{"formula": "Ba2SrAlO", "sg": "P4/mmm", "xc": "DFT-PBEsol", "remark": "doubtful: the cell and its end members may not have kept one structure", "energy of mixing from Ba3AlO and Sr3AlO in the Pm-3m structure [meV/atom]": 2.535}